DFT results

Task: estimate the r2SCAN result for ordered In0.5Al0.5Se in Pnma.
Answer: calculated band gap 1.4 eV

Q: What does HISS give for SrCa2Zn2 in Cmmm?
A: The volume is 33 A^3/atom.

Task: estimate the MACE-MPA-0 (machine-learned potential) result for IrRhZnGa in F-43m.
Answer: longitudinal wave velocity of the polycrystalline aggregate 4.877 km/s, transverse wave speed cT in a polycrystalline solid 2.522 km/s and θD from elastic constants 349.5 K

Task: estimate the BEEF-vdW result for Ga5As3Sb2 in Imm2.
Answer: volume 27 A^3/atom